Calculated properties

compound	symmetry	theory	distance to the next valence band [eV]
TaNbIr2Ge2	Pm	r2SCAN	0.00
Cs2Rb3IO6	C2/m	r2SCAN	0.00